## Ti<sub>2</sub>Ba<sub>2</sub>O<sub>5</sub> [No. 47]
r2SCAN meta-GGA results
electronic DOS in a window of about ±0.2 eV centered on the Fermi energy: 0.306 states/eV per atom
highest spin moment of any atom: 0.271 Bohr magnetons

## Ga<sub>2</sub>Ba<sub>3</sub>Ge<sub>2</sub> [No. 71]
r2SCAN meta-GGA results
electronic DOS in a window of about ±0.2 eV centered on the Fermi energy: 0.332 states/eV per atom

## ZrPdAuIn [F-43m]
optB88-vdW results
electronic DOS in a window of about ±0.2 eV centered on the Fermi energy: 0.452 states/eV per atom
mean Fermi speed: 5.776 10⁵ m/s
G<sub>H</sub>: 30.87 GPa
E<sub>Hill</sub>: 86.20 GPa
C11: 152.2 GPa
C12: 131.3 GPa

## PtMnYP<sub>2</sub> [No. 119]
N12-SX results
electronic DOS in a window of about ±0.2 eV centered on the Fermi energy: 0.250 states/eV per atom